Calculated properties

At the r2SCAN meta-GGA level, tetragonal magnesium cobalt palladium antimonide (Mg8CoPd40Sb7) in I4/mmm, tetragonal (remark: the magnetic order is undecided) shows a maximum local moment m_max of 2.34 μ_B, a saturation magnetic polarisation J_s of 0.04 T and a magnitude of the spin polarization at the Fermi level of 1 %.